{"compound": "gaseous SiF2(OSiH3)", "system": "name: difluoro(siloxo)silicon", "method": "binary-encounter-Bethe (BEB) theory on Hartree-Fock orbitals with an ωB97M-V threshold", "remark": "not checked against measurements", "peak electron-impact total ionization cross section (TICS) [Å²]": 8.96, "position of the maximum in the electron ionisation cross-section [eV]": 90}
{"compound": "gaseous Al(NMe3)", "system": "name: (trimethylamine)aluminium", "method": "binary-encounter-Bethe (BEB) theory on Hartree-Fock orbitals with an ωB97M-V threshold", "remark": "not checked against measurements", "peak electron-impact total ionization cross section (TICS) [Å²]": 15.9, "position of the maximum in the electron ionisation cross-section [eV]": 57}
{"compound": "gaseous SeMe(vinyl)", "system": "name: methyl(vinyl)selenium", "method": "binary-encounter-Bethe (BEB) theory on Hartree-Fock orbitals with an ωB97M-V threshold", "remark": "not checked against measurements", "peak electron-impact total ionization cross section (TICS) [Å²]": 12.0, "position of the maximum in the electron ionisation cross-section [eV]": 67}
{"compound": "gaseous c-C4HF7", "system": "name: heptafluorocyclobutane", "method": "binary-encounter-Bethe (BEB) theory on Hartree-Fock orbitals with an ωB97M-V threshold", "remark": "its ionization threshold is unsure", "peak electron-impact total ionization cross section (TICS) [Å²]": 11.9}
{"compound": "gaseous SiF2Cl", "system": "name: chlorodifluorosilyl radical", "method": "binary-encounter-Bethe (BEB) theory on Hartree-Fock orbitals with an ωB97M-V threshold", "peak electron-impact total ionization cross section (TICS) [Å²]": 7.03}
{"compound": "gaseous Al(SiH3)Cl2", "system": "name: dichloro(silyl)aluminium", "method": "binary-encounter-Bethe (BEB) theory on Hartree-Fock orbitals with an ωB97M-V threshold", "remark": "not checked against measurements", "peak electron-impact total ionization cross section (TICS) [Å²]": 13.1, "position of the maximum in the electron ionisation cross-section [eV]": 64}
{"compound": "gaseous PtCp(OH)", "system": "name: (cyclopentadienyl)(hydroxo)platinum", "method": "binary-encounter-Bethe (BEB) theory on Hartree-Fock orbitals with an ωB97M-V threshold", "remark": "not checked against measurements; Hartree-Fock's electronic state may differ from DFT's", "peak electron-impact total ionization cross section (TICS) [Å²]": 18.0, "position of the maximum in the electron ionisation cross-section [eV]": 80}
{"compound": "gaseous WCl6", "system": "name: tungsten hexachloride", "method": "binary-encounter-Bethe (BEB) theory on Hartree-Fock orbitals with an ωB97M-V threshold", "remark": "not checked against measurements; Hartree-Fock's electronic state may differ from DFT's", "peak electron-impact total ionization cross section (TICS) [Å²]": 21.6, "position of the maximum in the electron ionisation cross-section [eV]": 73}
{"compound": "gaseous CuHCl", "system": "name: chlorohydridocopper", "method": "binary-encounter-Bethe (BEB) theory on Hartree-Fock orbitals with an ωB97M-V threshold", "remark": "not checked against measurements; Hartree-Fock's electronic state may differ from DFT's", "peak electron-impact total ionization cross section (TICS) [Å²]": 7.08, "position of the maximum in the electron ionisation cross-section [eV]": 70}
{"compound": "gaseous ZrCl(OEt)", "system": "name: chloro(ethoxo)zirconium", "method": "binary-encounter-Bethe (BEB) theory on Hartree-Fock orbitals with an ωB97M-V threshold", "remark": "not checked against measurements; its ionization threshold is unsure; Hartree-Fock's electronic state may differ from DFT's; a ground state's spin is unsure", "peak electron-impact total ionization cross section (TICS) [Å²]": 14.8, "position of the maximum in the electron ionisation cross-section [eV]": 72}
{"compound": "gaseous SiEt2Cl", "system": "name: chlorodiethylsilicon", "method": "binary-encounter-Bethe (BEB) theory on Hartree-Fock orbitals with an ωB97M-V threshold", "remark": "not checked against measurements", "peak electron-impact total ionization cross section (TICS) [Å²]": 17.3, "position of the maximum in the electron ionisation cross-section [eV]": 70}
{"compound": "gaseous Si3Cl8", "system": "name: octachlorotrisilane", "method": "binary-encounter-Bethe (BEB) theory on Hartree-Fock orbitals with an ωB97M-V threshold", "peak electron-impact total ionization cross section (TICS) [Å²]": 30.4}